Calculated properties

Mobile electrons in Cu2SiTe2Se (space group Cmc21) was studied in r2SCAN with spin–orbit coupling (remark: The undoped crystal's own electrons and holes change the coefficient by 10 μV/K or more up to 10¹⁹ per cm³ at 600 K and up to 10²⁰ at 900 K, and the second set's often at heavier doping and lower temperature too. Those values hang on the gap, and on giving electrons and holes the same relaxation time. r2SCAN usually makes a gap too narrow. HSE06 gives these bands a gap of 0.94 eV), where its maximum power factor divided by relaxation time at 300 K equals 11 ×10¹⁰ W/(m K² s), its maximum power factor divided by relaxation time at 600 K equals 26 ×10¹⁰ W/(m K² s) and its maximum power factor divided by relaxation time at 900 K equals 37 ×10¹⁰ W/(m K² s).